{"formula": "the reaction CCHCHCHCHCC* + O* → CCHCHCCHCC* + OH* on Ru(10-15)", "xc": "rev-vdW-DF2", "remark": "this method missed its lab check; the barrier may be far too high, as the path may not begin at the reactant's lowest pose", "energy barrier measured from the isolated adsorbed reactants [eV]": 1.59}
{"formula": "reaction of adsorbed H2 with adsorbed F to form adsorbed HF and adsorbed H on molybdenum (110)", "xc": "rev-vdW-DF2", "remark": "this method missed its lab check; probably too high; only an estimate, as no saddle converged", "energy barrier measured from the isolated adsorbed reactants [eV]": 0.72}
{"formula": "the reaction cyclo[CH(O)CH2CHCHCHCH]* + O* → cyclo[CH(O)CHCHCHCHCH]* + OH* on Rh(111)", "xc": "optB88-vdW//rev-vdW-DF2", "remark": "the same calculation in rev-vdW-DF2 missed its lab check; a lower path, on which other bonds change too, may exist", "energy barrier measured from the isolated adsorbed reactants [eV]": 1.29}